Simulation summary

## AcCrO4Sr [I4mm]
HSE06 results
calculated energy band gap: 3.9 eV

## B2O6SrY [C2/c]
HSE06 results
calculated energy band gap: 0.0 eV

## BrGeI [P3m1]
HSE06 results
calculated energy band gap: 2.8 eV

## AlMgPd4Sc2 [P4/mmm]
r2SCAN results
calculated energy band gap: 0.0 eV

## Pd5Se4 [P21/c]
HSE06 results
calculated energy band gap: 0.0 eV

## Mn3O8Zn3 [C2/m]
GW (G₀W₀@HSE06) results
calculated energy band gap: 2.1 eV

## Ac3PuO7 [Cmcm]
r²SCAN+U results
calculated energy band gap: 1.7 eV

## PS3TeY [P-1]
HSE06 results
calculated energy band gap: 1.6 eV